First-principles data

According to r2SCAN+rVV10, LuOAt [P4/nmm] has a ΔHf of -2.81 eV atom⁻¹.
At the r²SCAN level, SrLaNi4Si2 [P-6m2] shows a ΔHf of -0.57 eV atom⁻¹.
According to HSE06, Ba2TmO3F [P4/nmm] (remark: 4f levels left out) has a calculated smallest direct gap of 4.98 eV.
At the r2SCAN+rVV10 level, C8H10F3N3O4 [P1] shows a conduction-band effective mass of 20.00 m0.
According to r²SCAN, pekovite (SrSi2B2O8) has an electric field gradient Vzz at Sr of 4.47 ×10²¹ V/m², an EFG asymmetry parameter η at the Sr site of 0.11, an absolute value of eQV_zz/h at the strontium nucleus of 33.0 MHz, a highest Sr NQR frequency of 5.49 MHz, an electric field gradient Vzz at Si of 1.01 ×10²¹ V/m² and an EFG asymmetry parameter η at the Si site of 0.60.
According to r²SCAN, Hf2MoC3 [P-3m1] has a C_abs/V of a small sphere in water (400–700 nm) of 15 μm²/μm³ and a C_abs/V of a small sphere in water (700–1350 nm) of 4.7 μm²/μm³.
At the r²SCAN level, Ni5As4 [C2/m] shows a NN Ni–As separation of 2.29 Å.
According to r²SCAN, MnTi4N5 [I4/mmm] has a bulk modulus B of 269 GPa.
According to r²SCAN, Sr2Pd6InGe [C2/m] has an absolute value of eQV_zz/h at the indium nucleus of 470 MHz, a highest In NQR frequency of 78.4 MHz, an electric field gradient Vzz at Ge of -12.9 ×10²¹ V/m², an EFG asymmetry parameter η at the Ge site of 0.02, an absolute value of eQV_zz/h at the germanium nucleus of 61.1 MHz and a highest Ge NQR frequency of 10.2 MHz.
According to HSE06, Y2MgSnC [P4/mmm] has a bandgap calculated with spin–orbit coupling (SOC) of 0.00 eV.
At the r²SCAN level, Na2TiOS2 [P2_1/c] shows a hole effective mass mh* at 13° to the [101] axis of 3.2 m0, a mh* along b of 3.8 m0 and a hole effective mass mh* at 2° to the [10−1] axis of 4.5 m0.
According to r2SCAN+SOC, C12H16K2N12O16Zn [C2/m] has a spin splitting ΔEVB of 0.00 meV, a spin-splitting coefficient αVB of 0.00 eV Å, a conduction-band spin splitting of 0.00 meV and a spin-splitting parameter α of the conduction band of 0.00 eV Å.
At the r²SCAN level, YZnAsO [P4/nmm] shows a NN Y–O separation of 2.25 Å and a NN Zn–As separation of 2.54 Å.
At the HSE06 level, Bi2RhS4Cl [C2/m] shows a calculated smallest direct gap of 1.58 eV, a bandgap calculated with spin–orbit coupling (SOC) of 1.25 eV and a calculated smallest direct gap including spin–orbit coupling (SOC) of 1.47 eV.
According to HSE06, Cs3PaCl7 [Cm] has a calculated bandgap energy of 3.28 eV.
According to r2SCAN+U, Li2CuW2O8 [P-1] has an average spin moment per Cu atom including induced moments of 1 Bohr magnetons.